Simulation summary

Li2CdSnBr6 (R3, No. 146), +0.75% (10-10) biaxial strain; DFT-r2SCAN; theoretical smallest direct gap: 2.997 eV
ordered AlTe0.25Se0.5S0.25 (Pm, No. 6); MACE-MPA-0+D3(BJ) (machine-learned potential) (remark: without LO-TO splitting); top optical phonon: 419 cm⁻¹